Computed values

With r2SCAN meta-GGA, we obtain for a (001)-cut slab of ZrGeO$_4$ (t ≈ 10 Å, outermost O atoms replaced with Se) a calculated E$_g$ (direct) of 1.090 eV. With DFT (PBE), we obtain for the (100) IrCo$_2$Ni surface (space group P2$_1$/m) (10.3 Å thin film) a calculated VBM–CBM gap of 0.0 eV.